First-principles data

Compound & Space group & System & Theory & Remark & Result \\
\hline
Cu2GeCl6 & R-3 & - & HSE06+D3 & without LO-TO splitting & highest phonon wavenumber at q = 0 (without LO–TO splitting) 306 cm⁻¹ \\
Ba2LaRuO6 & P-1 & at 8 GPa & r2SCAN & not the ground state & magnetic moment 0.30 μB per atom \\
Pb2TlKBr6 & R3 & - & PBEsol & without LO-TO splitting & highest phonon wavenumber at q = 0 (without LO–TO splitting) 147 cm⁻¹ \\
Al4Ga3ZnSr2 & P-4m2 & on the lattice of La2ZnGa3Al4 & PBEsol & - & resistivity ρ at 300 K 22.8 μΩ·cm \\
Cu2SiS3 & Imm2 & - & HSEsol & - & electron band mass 0.40 m_e \\
HfSnSi2O8 & C2/m & - & r2SCAN & - & formation energy from the elements -2.67 eV/atom \\
Cd4S2SeTe & I-42m & - & PET-MAD-S 1.6 (machine-learned potential) & - & elastic stiffness constant C44 20.92 GPa; ν (Hill average) 0.368; longitudinal sound speed in the polycrystalline material 3.636 km s⁻¹; transverse sound velocity v_t of the polycrystalline aggregate 1.663 km s⁻¹; θ_D^el 182.7 K \\
CoNaO2 & P4/nmm & - & PBEsol & not the ground state & highest spin magnetic moment among all atomic sites 2.657 μB \\
SbAl3P4 & P3m1 & - & PBEsol & - & min. optical phonon freq. at Γ (imag. as negative) -37.61 cm⁻¹ \\
InGa2AlSb2As2 & Cm & -1% uniaxial strain along [001] & HSE06 & without LO-TO splitting & highest phonon wavenumber at q = 0 (without LO–TO splitting) 344 cm⁻¹ \\
AuCu2Zn & P4/mmm & - & r2SCAN & - & a-axis length 3.799 Å; lattice constant c 3.753 Å; ρ_calc 11.94 g/cm^3; average distance from each atom to its closest neighbor 2.670 Å \\
Ti2Ge5C7 & R3m & +2.4% biaxial strain in the (0001) plane & PBEsol & without LO-TO splitting & highest phonon wavenumber at q = 0 (without LO–TO splitting) 748 cm⁻¹ \\
AlInGa2N2As2 & Pm & +3% biaxial strain in the (001) plane & PBEsol & without LO-TO splitting & highest phonon wavenumber at q = 0 (without LO–TO splitting) 549 cm⁻¹ \\
Ca8N4Se & F-43m & - & PBEsol & - & direction-averaged hole mass m_h (harmonic mean) 0.981 m_e; G_Hill 11.35 GPa; VRH-averaged elastic modulus E 31.75 GPa; elastic stiffness constant C11 58.18 GPa; elastic stiffness constant C12 49.66 GPa; elastic stiffness constant C44 21.32 GPa \\
Nb4S3Se5 & P3m1 & - & rev-vdW-DF2 & - & cell volume per atom 21.3 A^3/atom \\
Sn3PbSe4 & Cmmm & - & CAM-B3LYP & - & cell volume per atom 29.2 A^3/atom \\
CdZn3Be2SeS3Te2 & P1 & - & r2SCAN & - & average electronic part of the relative permittivity 6.310; orientationally averaged refractive index in the long-wavelength limit 2.512 \\
B2Se2ClF & Amm2 & - & SevenNet-l3i5+D3(BJ) (machine-learned potential) & - & formation energy from the elements -0.82 eV/atom \\
ZrPbO3 & Imma & - & LDA & - & calculated band gap 2.05 eV \\
RhAuF4 & Cmmm & on the lattice of AgRhF4 & r²SCAN+D3(BJ) & - & average distance from each atom to its closest neighbor 2.042 Å; average of the 6 shortest interatomic distances from the Au site 2.395 Å \\
GaNiNb6 & Pm-3 & - & BLYP & - & mean density of states in a window of roughly ±0.2 eV centred on E_F 1.437 states/eV per atom \\
CuZnBa2P2 & P-6m2 & - & PET-OMat-S (machine-learned potential) & without LO-TO splitting & highest phonon wavenumber at q = 0 (without LO–TO splitting) 275 cm⁻¹ \\
Ge4SF6 & R3 & at 4.5 GPa & HSE06+D3(BJ) & - & calculated minimum direct energy gap 4.042 eV \\
Cu4NiRu & P4/mmm & - & r²SCAN+rVV10 & - & mean density of states in a window of roughly ±0.2 eV centred on E_F 0.650 states/eV per atom \\